When a neutral Sn self-interstitial in Sn5Ge5Si6 [P3m1] (48-atom cell) is calculated with r2SCAN meta-GGA, the calculated occupied-unoccupied gap is 0.000 eV.

We ran HSE06 hybrid DFT on CsRbCdHgSb2 [P3m1] and found that its calculated occupied-unoccupied gap is 0.123 eV.

We ran r2SCAN meta-GGA on Si substituting for In (site 7 of 7) in In7NP3As3 [Imm2] (1 in 14) and found that its calculated occupied-unoccupied gap is 0.000 eV.

When a Cd dopant on a Cu site in Cu2HgSnS4 [I-42m] (12.5% Cd) is calculated with r2SCAN meta-GGA, the calculated occupied-unoccupied gap is 0.000 eV.

We ran rVV10 on a Bi dopant on a Te site (10-fold site) in La2STe2 [Cmc21] (1 in 12) and found that its calculated occupied-unoccupied gap is 0.303 eV.

When a neutral vacant S site (next to 2 Mo and 1 W) in a sheet of ZrWMoS6 (27-atom cell) is calculated with HSE06 hybrid DFT, the calculated occupied-unoccupied gap is 0.495 eV.

We ran DD-PBE0 on a neutral vacant H site (site 2 of 2) in Cs2PdH4 [P42/mnm] (28-atom cell) and found that its calculated occupied-unoccupied gap is 2.799 eV, its total magnetic moment per cell is 1 μB and its largest local spin magnetic moment μ_spin is 0.374 μB.

We ran r2SCAN meta-GGA on a Cu dopant on a Pd site in ZrPdSi [Pnma] (25% Cu) and found that its calculated occupied-unoccupied gap is 0.000 eV.

We ran RS-DDH on a Sn dopant on an Al site (site 4 of 5) in In3Al5N8 [Cm] (1 in 10) and found that its calculated occupied-unoccupied gap is 0.000 eV.

When a neutral vacant Ge site (site 5 of 10) in SnGe10Si [Cm] (36-atom cell) is calculated with DFT (PBEsol), the calculated occupied-unoccupied gap is 0.000 eV.

We ran HSE06 hybrid DFT on neutral Li at an interstitial site in SrBi2O6 [P63/mcm] (36-atom cell) and found that its calculated occupied-unoccupied gap is 0.000 eV.

We ran optB88-vdW on a neutral vacant Ge site (site 3 of 6) in SnGe3 [C2/m] (32-atom cell) and found that its calculated occupied-unoccupied gap is 0.000 eV.

When a neutral H interstitial in InGa2P3 [P-4m2] (24-atom cell) is calculated with HSE06 hybrid DFT, the calculated occupied-unoccupied gap is 0.000 eV.

We ran HSE06 hybrid DFT on neutral Li at an interstitial site in Ba2ScBiO6 [R-3] (30-atom cell) and found that its calculated occupied-unoccupied gap is 0.694 eV and its largest local spin magnetic moment μ_spin is 0.169 μB.

We ran TASK on Br substituting for Se (2-fold site) in a sheet of SbGaSe2Te (1 in 8) and found that its calculated occupied-unoccupied gap is 0.000 eV.

We ran HSE06 hybrid DFT on Ru substituting for Al in rhombohedral LaAlO3 [R-3c] (7.14% Ru) and found that its calculated occupied-unoccupied gap is 2.152 eV, its total magnetic moment per cell is 1 μB and its largest local spin magnetic moment μ_spin is 0.811 μB.